Formula & Case & Method & Remark & Initial-state contribution to the Ga 1s binding energy shift from the average over Ga atoms in the defect-free film [eV] & Ga 1s binding energy shift in the initial-state approximation, relative to the same atom without the defect [eV] \\
\hline
low-density amorphous InGaZnO$_4$ (4.75 g/cm³) & Ga atom (bonded to 4 O; 3.39 Å from the defect) at an O vacancy (charge 0; the missing O was bonded to 1 In, 1 Ga and 1 Zn; nearest metals Ga at 1.5 Å, In at 1.9 Å, Zn at 2.2 Å, Ga at 3.3 Å and Ga at 3.4 Å) & DFT-r2SCAN & not checked against measurements; a learned potential made the glass; with the core hole its sign may differ & 0.21 & 0.23 \\